DFT results

* CuFeO(PO$_4$) in Pnma: r2SCAN+U net magnetization 0.00 μ_B/atom
* Heusler Co2MnSb in Fm-3m, (311) surface: DFT (r2SCAN) surface energy per unit area 1.86 J/m^2
* VNi$_6$Ge in P4/mmm: DFT (r2SCAN) surface energy weighted by Wulff facet area fractions 2.037 J/m^2, flatness of the equilibrium crystal shape 1.26, Wulff shape elongation 1, sphericity of the equilibrium crystal shape 0.92, 5 nm particle formation energy 0.001 eV per atom
* Ba3SrNb2O9 in P-3m1, (10-12) surface: DFT (r2SCAN) surface energy per unit area 0.70 J/m^2
* La$_3$SnO$_6$ in R$\bar{3}$: hybrid DFT (HSE06) average volume per atom 17.4 Å³ per atom
* Sc4HfN5 in Immm, interstitial He: DFT (r2SCAN) single-atom helium binding energy in the host -3.48 eV, relaxation volume Ω$_{rel}$ of an interstitial helium atom 5.0 Å3, He-induced change in net cell magnetic moment (one atom added) 0.00 Bohr magnetons
* Ta$_5$Mo$_4$Fe in P4/mmm: DFT (r2SCAN) (remark: the magnetic order is undecided) net magnetization 0.00 μ_B/atom
* Tl$_2$ZnF$_4$ in I4/mmm: hybrid DFT (HSE06) calculated minimum direct band gap 4.71 eV, calculated fundamental gap including spin–orbit effects 4.52 eV
* WB$_{26}$N$_{27}$ in Cm: DFT (r2SCAN) (remark: the magnetic order is undecided) maximum local moment m$_{max}$ 0.35 Bohr magnetons, magnetisation μ$_{0M}$ 0.02 T, energy of the lowest non-ferromagnetic order relative to the ferromagnetic state 0.0 meV per magnetic atom
* ErSb24As7S48 in Cm: r2SCAN+rVV10 G 17 GPa, Young's modulus 41 GPa
* ZnPd$_3$P$_{16}$F$_{48}$ in F$\bar{4}$3m: hybrid DFT (HSE06) calculated electronic band gap 0.00 eV
* Mg$_2$Al$_2$Se$_5$ in P$\bar{3}$m1, scheme: MBD-FI, parts: layers: HSE06+TS (on r2SCAN+rVV10's structures) exfoliation energy from HSE06 with the Tkatchenko–Scheffler correction 20.3 meV Å⁻²